According to optB88-vdW, the point defect In$_{\mathrm{Bi}}$ (site 1 of 2) in Bi$_{5}$Ca$_{8}$S (I$\bar{4}$) (substitution level 1/10) (remark: doubtful: it includes the strain energy of another functional's geometry) has a substitution energy of 1.4 eV.

According to r2SCAN, the (1 0 0) face of CsCuS (Cmcm) (7.9-Å-thick slab) has an ionization energy of 2.6 eV.

According to SOGGA, AlCo$_{4}$Ga$_{3}$Hg$_{4}$Rh$_{4}$ (P$\bar{4}$3m) (remark: doubtful: it includes the strain energy of another functional's geometry) has an energy of mixing from RhCoHgAl and RhCoHgGa in the F-43m structure of -0.993 meV/atom.

According to r2SCAN, the (11-20) surface of ZrTiNb2N4 (P3m1) (7.5 Å film) has a work function of 3.8 eV.